Computed values

Crystal; Case; Functional; Remark; Result
amorphous phase of InGaZnO4 (270 K/ps quench); "In atom (bonded to 6 O; 3.91 Å from the defect) at an O vacancy holding one H (charge +1; as H on metal; the missing O was bonded to 2 In and 1 Ga; nearest metals Ga at 1.9 Å, In at 2.1 Å, In at 2.5 Å, Ga at 3.5 Å and In at 3.5 Å)"; LAK on r2SCAN geometries; "such values missed their lab check, which had only other elements; a learned potential made the glass"; ¹¹⁵In NMR quadrupolar coupling parameter C_Q 251 MHz
amorphous oxide with a metal composition of In:Ga:Zn = 4:1:1; "In atom (bonded to 5 O; 2.48 Å from the defect) at interstitial H (charge -1; as H on metal; nearest metals In at 1.8 Å, In at 2.5 Å, In at 2.9 Å, Zn at 3.3 Å and Zn at 3.5 Å)"; LAK on r2SCAN geometries; "such values missed their lab check, which had only other elements; a learned potential made the glass; usually not the lowest form at this charge; includes a lasting rearrangement of the glass"; ¹¹⁵In NMR quadrupolar coupling parameter C_Q 334 MHz
amorphous oxide with a metal composition of In:Ga:Zn = 2:2:1; In atom (bonded to 6 O at 2.07 to 2.60 Å), defect-free, quenched sample 3; DFT (r2SCAN); "such values missed their lab check, which had only other elements; a learned potential made the glass"; "¹¹⁵In NMR quadrupolar coupling parameter C_Q -163 MHz; η_Q 0.57"
amorphous oxide with a metal composition of In:Ga:Zn = 1:3:2; "In atom (bonded to 6 O; 3.20 Å from the defect) at interstitial H (charge -1; as H on metal; nearest metals Zn at 1.8 Å, In at 1.9 Å, Ga at 2.7 Å, In at 3.2 Å and Ga at 3.2 Å)"; DFT (r2SCAN); "such values missed their lab check, which had only other elements; a learned potential made the glass; usually not the lowest form at this charge"; "¹¹⁵In NMR quadrupolar coupling parameter C_Q -243 MHz; η_Q 0.41"
amorphous oxide with a metal composition of In:Ga:Zn = 5:1:6; In atom (bonded to 6 O at 2.10 to 2.30 Å), defect-free, quenched sample 3; LAK on r2SCAN geometries; "such values missed their lab check, which had only other elements; a learned potential made the glass"; ¹¹⁵In NMR quadrupolar coupling parameter C_Q -85 MHz
amorphous oxide with a metal composition of In:Ga:Zn = 4:2:3; "In atom (bonded to 5 O; 3.78 Å from the defect) at interstitial H (charge +1; as a hydroxyl; nearest metals Zn at 2.5 Å, In at 2.6 Å, Ga at 2.6 Å, In at 3.3 Å and Ga at 3.4 Å)"; HSE06 on r2SCAN geometries; "such values missed their lab check, which had only other elements; a learned potential made the glass; includes a lasting rearrangement of the glass"; ¹¹⁵In NMR quadrupolar coupling parameter C_Q 222 MHz
amorphous indium-gallium oxide (3:1 In:Ga); "In atom (bonded to 6 O; 3.80 Å from the defect) at an O vacancy holding one H (charge +1; as H on metal; the missing O was bonded to 4 In; nearest metals In at 2.1 Å, In at 2.2 Å, In at 2.3 Å, In at 3.0 Å and Ga at 3.3 Å)"; HSE06 on r2SCAN geometries; "such values missed their lab check, which had only other elements; a learned potential made the glass"; ¹¹⁵In NMR quadrupolar coupling parameter C_Q 300 MHz
amorphous oxide with a metal composition of In:Ga:Zn = 3:2:1; "In atom (with a share of the trapped electrons; neighbours O at 2.10, 2.25, 2.33 and 2.40 Å; nearest metal In at 2.82 Å; 2.94 Å from the defect) at interstitial H (charge -1; as a hydroxyl; nearest metals In at 2.6 Å, In at 2.7 Å, In at 2.9 Å, In at 2.9 Å and Ga at 3.2 Å)"; DFT (r2SCAN); "such values missed their lab check, which had only other elements; a learned potential made the glass; it may ionize in a larger cell; metals trap two of the electrons, and in HSE06 such forms are almost never as stable as charge +1"; "¹¹⁵In NMR quadrupolar coupling parameter C_Q -288 MHz; η_Q 0.54"
amorphous indium-zinc oxide (1:3 In:Zn); "In atom (bonded to 6 O; 2.57 Å from the defect) at an O vacancy (charge +2; the missing O was bonded to 3 In and 1 Zn; nearest metals Zn at 1.7 Å, In at 2.6 Å, In at 2.7 Å, In at 2.8 Å and Zn at 3.2 Å)"; HSE06 on r2SCAN geometries; "such values missed their lab check, which had only other elements; a learned potential made the glass; includes a lasting rearrangement of the glass"; ¹¹⁵In NMR quadrupolar coupling parameter C_Q 223 MHz
amorphous oxide with a metal composition of In:Ga:Zn = 5:1:3; "In atom (bonded to 6 O; 3.21 Å from the defect) at interstitial H (charge +1; as a hydroxyl; nearest metals Zn at 2.3 Å, In at 2.6 Å, In at 2.7 Å, In at 2.8 Å and In at 2.9 Å)"; HSE06 on r2SCAN geometries; "such values missed their lab check, which had only other elements; a learned potential made the glass"; ¹¹⁵In NMR quadrupolar coupling parameter C_Q 237 MHz
amorphous In-Zn oxide (In:Zn = 1:1); In atom (bonded to 6 O at 2.07 to 2.31 Å) (the lower in coupling of 2 such), defect-free, quenched sample 2; DFT (r2SCAN); "such values missed their lab check, which had only other elements; a learned potential made the glass; the sign means little, as η is near 1"; "¹¹⁵In NMR quadrupolar coupling parameter C_Q -222 MHz; η_Q 0.98"
amorphous oxide with a metal composition of In:Ga:Zn = 1:1:2; "In atom (with a share of the trapped electrons; neighbours O at 2.09, 2.12 and 2.15 Å; nearest metal Zn at 2.65 Å; 2.56 Å from the defect) at interstitial H (charge -1; as a hydroxyl; nearest metals In at 2.5 Å, In at 2.6 Å, Zn at 2.6 Å, Zn at 2.8 Å and In at 2.9 Å)"; HSE06 on r2SCAN geometries; "such values missed their lab check, which had only other elements; a learned potential made the glass; metals trap two of the electrons, and in HSE06 such forms are almost never as stable as charge +1"; "¹¹⁵In NMR quadrupolar coupling parameter C_Q 285 MHz; η_Q 0.55"